Calculated properties

* C-type lanthanum sesquioxide, magnesium replacing lanthanum (Mg_La), site 8a, first coordination shell 6 × O, average site–O distance 2.45 Å: DD-RSH-CAM shortest Mg–O bond length, q = +2 1.97 Å, distance of the Mg atom from the lattice site, charge +2 0.76 Å, shortest Mg–O bond length, q = +1 2.06 Å, distance of the Mg atom from the lattice site, charge +1 0.56 Å, shortest Mg–O bond length, q = -1 2.02 Å, distance of the Mg atom from the lattice site, charge -1 0.57 Å